First-principles data

triclinic Ag₂AlAsS₄ (space group P1), neutral interstitial helium atom, 32-atom cell, chemical potentials of the pure elements by PBEsol+D3(BJ) (remark: doubtful: it includes the strain energy of another functional's geometry) → formation energy E_f 0.31 eV
hexagonal Ca₅Mg (space group P-62m), neutral calcium-on-magnesium antisite, Ca-rich limit, 36-atom supercell by PET-OMat-S (machine-learned potential) → formation energy E_f 0.13 eV
monoclinic Ga₇P₂As₅ (space group Cm), neutral arsenic-on-phosphorus antisite (site 2 of 2), 28-atom cell, chemical potentials of the pure elements by PBEsol → formation energy E_f 0.17 eV
orthorhombic AuAg₁₄Bi (space group Amm2), neutral interstitial oxygen atom, 32-atom cell, chemical potentials of the pure elements by SevenNet-l3i5 (machine-learned potential) → formation energy E_f 0.02 eV
ordered W₀.₄Mo₀.₆S₁.₈Se₀.₂, neutral sulfur vacancy (site 6 of 9) in a sheet, 30-atom cell, chemical potentials of the pure elements by HSE06 → formation energy E_f 3.08 eV
RbKCd2As2 (space group P4mm), neutral Rb-on-K antisite, 24-atom cell, from the pure elements by PBEsol → formation energy E_f 0.04 eV
trigonal YPt₂Al₃ (space group P-3m1), neutral interstitial nitrogen atom, 54-atom cell, chemical potentials of the pure elements by PET-OMat-S (machine-learned potential) → formation energy E_f -1.21 eV
hexagonal CaMg₁₄Zr (space group P-6m2), neutral zirconium-on-magnesium antisite (next to 10 Mg and 2 Zr), 32-atom cell, chemical potentials of the pure elements by PBEsol → formation energy E_f 0.48 eV